crystal & space group & method & result \\
\hline
TlGeSbO$_6$ & P-31c, no. 163 & r2SCAN & number of electrons in occupied 2p states per O atom 5.0; occupied O 2p band centre relative to the VBM -2.23 eV \\
Ti$_2$TaBi & P4/mmm, no. 123 & r2SCAN & number of electrons in occupied 6p states per Bi atom 3.6; bismuth 6p band centre (filled states only, Fermi level at zero) -3.91 eV \\